Calculations on Sc5Ge2Sb (I4/mcm, #140) with r2SCAN yield a volume magnetization μ_0M of 0.14 T and a spin polarization P at the Fermi energy of 65 %. With r2SCAN, we obtain for RbLiPa2S5 (I4/mcm, #140) a volume magnetization μ_0M of 0.11 T. Calculations on Na3Li3V2F12 (R-3c) with r²SCAN+U yield a volume magnetization μ_0M of 0.20 T. Calculations on quadruple perovskite NaCu3Ru4O12 with r2SCAN yield a volume magnetization μ_0M of 0.35 T and a spin polarization P at the Fermi energy of -100 %.